Simulation summary

1. CuLuO3(100) slab (#62), 6.1 Å film: HSE12s+SOC ionization energy 7.30 eV
2. CuBaBSe3(100) slab (#12), 15.4 Å film: DFT-r2SCAN ionization energy 4.04 eV
3. HgCd2Te3(010) slab (#9), 6.9 Å film: DFT-HSE06 ionization energy 5.66 eV
4. PbAt2 (#166), sheet, 2 layers: HISS+SOC ionization energy 5.63 eV